{"formula": "Hg2Mg2STe2Se", "sg": "Amm2", "case": "on the lattice of Cd2Mg2STe2Se", "xc": "hybrid DFT (HSE06)", "calculated direct gap E_g,dir [eV]": 1.178}
{"formula": "Cd2Hg2Se3Te", "sg": "P3m1", "xc": "DFT (r2SCAN)", "mean atomic volume [Å³/atom]": 30.7}
{"formula": "cubic AlRuBa₂O₆", "sg": "Fm3̄m, no. 225", "case": "shear strain of +1.5% between the [110] and [001] directions", "xc": "r²SCAN+D3(BJ)-ATM", "remark": "not the ground state", "magnetization M [μB/atom]": 0.30}
{"formula": "hexagonal Tl₃AsO₄", "sg": "P6₃, no. 173", "xc": "DFT (PBEsol)", "Γ-point frequency of the computational cell's topmost phonon branch [1/cm]": 772.0}
{"formula": "orthorhombic Rh₄Ti₂SiGe", "sg": "Cmmm, no. 65", "xc": "DFT (r2SCAN)", "mean atomic volume [Å³/atom]": 13.8}
{"formula": "Ti3InO", "sg": "Pm-3m", "xc": "TASK", "magnetization M [μB/atom]": 0.81}
{"formula": "orthorhombic ordered Si₀.₅Ge₀.₂₅Sn₀.₂₅", "sg": "Fmm2, no. 42", "xc": "hybrid DFT (HSE06)", "calculated direct gap E_g,dir [eV]": 0.747}
{"formula": "tetragonal CuCaPN", "sg": "P4/nmm, no. 129", "xc": "vdW-DF-cx", "mean atomic volume [Å³/atom]": 14.1}
{"formula": "AgBC4N4", "sg": "P-43m", "xc": "r²SCAN+D3(BJ)-ATM", "wavenumber of the lowest-lying optical phonon at the Brillouin zone centre (negative if imaginary) [1/cm]": 27.55, "average ε_∞": 2.459, "directionally averaged long-wavelength refractive index": 1.568, "signed birefringence (n_ε − n_ω)": 0.000}
{"formula": "monoclinic Gd₄O₄SeS", "sg": "C2/m, no. 12", "xc": "DFT (PBEsol)", "formation energy from the elements [eV/atom]": -3.18}
{"formula": "InCdF3", "sg": "Pm-3m", "xc": "DFT (PBEsol)", "elastic stiffness constant C44 [GPa]": 10.23, "ν_VRH": 0.377, "longitudinal wave velocity of the polycrystalline aggregate [km s⁻¹]": 4.091, "transverse acoustic velocity v_T in polycrystalline form [km s⁻¹]": 1.819, "elastic-constant Debye temperature T_D [K]": 237.7}
{"formula": "trigonal WBaF₆", "sg": "P312, no. 149", "xc": "DFT (PBEsol)", "polycrystalline shear modulus in the Voigt-Reuss-Hill approximation [GPa]": 6.84, "aggregate Young's modulus Y (VRH) [GPa]": 18.69, "elastic stiffness constant C11 [GPa]": 24.54, "elastic stiffness constant C12 [GPa]": 18.16, "elastic stiffness constant C13 [GPa]": 23.65, "elastic stiffness constant C33 [GPa]": 47.57}
{"formula": "triclinic PbIn₂CaIBr₅", "sg": "P1, no. 1", "xc": "hybrid DFT (HSE06)", "mean atomic volume [Å³/atom]": 39.0}
{"formula": "hexagonal TlY₂CsSe₄", "sg": "P6̄m2, no. 187", "case": "+0.5% strain applied along the [0001] axis", "xc": "DFT (PBEsol)", "strain energy [meV per atom]": 0.145, "stress along the uniaxial loading direction (positive for tension) [GPa]": 0.317}
{"formula": "tetragonal MoHf₂", "sg": "P4/mmm, no. 123", "xc": "MACE-MPA-0 (machine-learned potential)", "remark": "without LO-TO splitting", "maximum zone-center phonon frequency (no LO-TO splitting) [1/cm]": 130}
{"formula": "orthorhombic In₂RuFeSc₂", "sg": "Amm2, no. 38", "case": "+3.6% strain applied along the [100] axis", "xc": "SOGGA", "strain energy [meV per atom]": 11.25, "stress along the uniaxial loading direction (positive for tension) [GPa]": 5.911}